{"compound": "YScAl₂N₄", "space_group": "C2/m", "system": "+2.4% biaxial strain parallel to (010)", "method": "DFT-r2SCAN", "longest distance from N to its first shell of neighbours [Å]": 2.617, "strain normal to the (010) plane [%]": -1.049}